First-principles data

Co4Pt5In in P4/mmm | GGA-PBEsol | longitudinal wave velocity of the polycrystalline aggregate 4.666 km s⁻¹ | transverse elastic wave velocity in the polycrystal 2.373 km s⁻¹ | Debye temperature derived from elastic moduli 330.2 K
Sc2MnGa in P4/mmm | GGA-PBEsol | longitudinal wave velocity of the polycrystalline aggregate 5.272 km s⁻¹ | transverse elastic wave velocity in the polycrystal 2.883 km s⁻¹ | Debye temperature derived from elastic moduli 372.7 K
Ba2CoOsO6 in I4/mmm, keeping the Sr2CoOsO6 lattice | GGA-PBEsol | longitudinal wave velocity of the polycrystalline aggregate 6.058 km s⁻¹ | transverse elastic wave velocity in the polycrystal 3.078 km s⁻¹ | Debye temperature derived from elastic moduli 450.7 K
EuCoZn3 in Pm-3m | SevenNet-l3i5 (machine-learned potential) | longitudinal wave velocity of the polycrystalline aggregate 3.651 km s⁻¹ | transverse elastic wave velocity in the polycrystal 1.879 km s⁻¹ | Debye temperature derived from elastic moduli 231.3 K
FePd3Ag in Cmcm | GGA-PBEsol | longitudinal wave velocity of the polycrystalline aggregate 4.872 km s⁻¹ | transverse elastic wave velocity in the polycrystal 2.361 km s⁻¹ | Debye temperature derived from elastic moduli 324.1 K
Ti5Cu6Al in Immm | r²SCAN | longitudinal wave velocity of the polycrystalline aggregate 5.727 km s⁻¹ | transverse elastic wave velocity in the polycrystal 2.856 km s⁻¹ | Debye temperature derived from elastic moduli 395.4 K
VCo2Sn in Fm-3m | PET-OMat-S (machine-learned potential) | longitudinal wave velocity of the polycrystalline aggregate 5.341 km s⁻¹ | transverse elastic wave velocity in the polycrystal 2.604 km s⁻¹ | Debye temperature derived from elastic moduli 364.9 K
Fe7Mn in Pmmm | r²SCAN | longitudinal wave velocity of the polycrystalline aggregate 5.649 km s⁻¹ | transverse elastic wave velocity in the polycrystal 2.952 km s⁻¹ | Debye temperature derived from elastic moduli 427.7 K
Fe6In2N in Fm-3m | MACE-MPA-0 (machine-learned potential) | longitudinal wave velocity of the polycrystalline aggregate 5.390 km s⁻¹ | transverse elastic wave velocity in the polycrystal 2.769 km s⁻¹ | Debye temperature derived from elastic moduli 397.9 K
tantalum digermanide in I4/mmm | HISS | longitudinal wave velocity of the polycrystalline aggregate 5.763 km s⁻¹ | transverse elastic wave velocity in the polycrystal 3.652 km s⁻¹ | Debye temperature derived from elastic moduli 476.7 K
Ir7In in Fm-3m | r²SCAN | longitudinal wave velocity of the polycrystalline aggregate 5.273 km s⁻¹ | transverse elastic wave velocity in the polycrystal 2.977 km s⁻¹ | Debye temperature derived from elastic moduli 401.3 K
YCrPt6 in P4/mmm | LDA | longitudinal wave velocity of the polycrystalline aggregate 4.486 km s⁻¹ | transverse elastic wave velocity in the polycrystal 2.230 km s⁻¹ | Debye temperature derived from elastic moduli 300.3 K